Computed values

r2SCAN-D4//ωB97X-D3(BJ) run on gaseous TiCl(NH3), name: amminechlorotitanium (remark: not checked against measurements; a ground state's spin is unsure; an electronic state is unsure) finished: vertical ionisation energy (VIE) = 6.23 eV
r2SCAN+rVV10 run on vacancy-compensated Ca-doped Pca2₁ ZrO2, Ca on 3.12% of cation sites and vacancies on 1.56% of O sites, biaxially strained (-2%) (111) film, one Zr31CaO63 special quasi-random supercell, monodomain state, direction 1 the long axis and direction 3 the polar axis, with P measured from fluorite (remark: not checked against measurements) finished: stiffness tensor element c11 = 404 GPa, stiffness tensor element c22 = 383 GPa, stiffness tensor element c33 = 366 GPa, stiffness tensor element c23 = 128 GPa, stiffness tensor element c13 = 132 GPa, stiffness tensor element c12 = 170 GPa
vdW-DF2 run on SiH2I2 on a (2×1)-O overlayer at threefold hollows on Mo(110), θ_O = 1/2 ML, undissociated, 0.89 molecules/nm² (remark: not checked against measurements; at best metastable, as a reacted form is lower in r2SCAN+rVV10) finished: adsorption energy (negative if bound) = -0.60 eV
HSE06-D3(BJ)//r2SCAN+rVV10 run on fluorinated monoclinic HfO2(-111), with 18.3 F per nm², ligand transfer F* + AlCl(CH3)2 → CH3* + AlFCl(CH3), which hands CH3 to a top Hf atom (originally bonded to 5 F and 3 O; already with 1 CH3 in place of as many F), 1.31 nm² cell (remark: r2SCAN+rVV10 missed its lab check on barriers; a higher saddle may lie on the way; a lower path may exist; a surface atom is also pulled from its site; the barrier may be largely the molecule's release from another site; the starting surface has a lower form; the surface is metastable, as it has a lower form) finished: forward activation barrier starting from the adsorbed reactant = 1.36 eV, TS energy relative to separated reactants = -0.30 eV, reverse barrier from the adsorbed products = 1.01 eV
LDA on r2SCAN+rVV10 geometries run on wurtzite Al0.833Gd0.167N, 180° domain wall, (11-20) wall plane, armchair inversion domain wall, one random 240-site supercell (remark: not checked against measurements; the path didn't fully converge) finished: average activation energy per unit wall area for moving a flat domain wall by one step = 233 mJ/m²
HSE06 on r2SCAN+rVV10 geometries run on polar orthorhombic (Pca21) HfO2 with Ti on 9.38% of the cation sites, stress-free, one quasi-random Hf29Ti3O64 cell (remark: not checked against measurements) finished: calculated bandgap (counting any defect levels) = 4.65 eV
HSE06 hybrid DFT run on quartz (SiO2) (P3221), C replacing Si, charge -1, spin 1/2, about C1 symmetry, nucleus: Si with 4 O at 1.61 to 1.63 Å, 2.63 Å from the atom with the most spin (remark: this charge is never the stable one) finished: spin density integrated over the atom's Voronoi cell = 0.005 electrons, net s-electron spin within the atom's projector augmented-wave sphere = 0.002 electrons, l = 1 component of the spin population in the atom's PAW sphere = 0.003 electrons, d-projected spin magnetization within the atom's PAW sphere = 0.001 electrons
B2GP-PLYP-D3(BJ)//ωB97X-D3(BJ) run on gas-phase dissociation InH2(OSiMe3) → InH2 + OSiMe3 (remark: not checked against measurements) finished: dissociation energy at 0 K = 4.25 eV
optB88-vdW//rev-vdW-DF2 run on SiH3* → SiH2* + H* on Ru(0001) (remark: not checked against measurements) finished: reaction energy with each species adsorbed separately = -0.13 eV
ωB97X-D3(BJ) run on gas-phase protolysis Pt(acac)2 + HI → Pt(acac)I + Hacac, Hacac: acetylacetone (enol), acac: acetylacetonate finished: reaction entropy ΔSr (298 K, 1 bar) = 80.6 J/(mol K), ΔZPE of reaction = 6.0 kJ/mol
rev-vdW-DF2 on r2SCAN+rVV10 geometries run on non-crystalline Al3O3N, reaction Al-O + H2O → Al-OH + H-O of one molecule with one Al-O bond, at one Al–O bond (1.85 Å) chosen for its low-lying transition state, where the attacked Al has 4 O and 1 N neighbors and the leaving O has 3 Al, at 132° and 139° to the bond (remark: barely checked against measurements; a learned potential made the glass; other bonds change too; probably about 0.2 eV too low, to judge by coupled cluster on molecules; the search is unsure in glasses with a metal; a higher saddle may lie on the way) finished: TS energy (relative to the isolated molecule and bare glass) = 0.28 eV
DLPNO-CCSD(T)/CBS//B3LYP-D4 plus ωB97M-V/SMD solvation run on NH3-assisted Si(OH)3-NH2 + H2O reaction (aqueous Si–N cleavage, silicon nitride cluster model), 3 extra explicit H2O, [etchant] = 1 M, associative pathway (remark: this method missed its lab check; in ωB97M-V/SMD it lies below a neighboring minimum, so is no barrier from that side) finished: relative Gibbs energy of TS2 (hydrogen transfer, 25 °C, separated reactants as zero) = 17.4 kJ/mol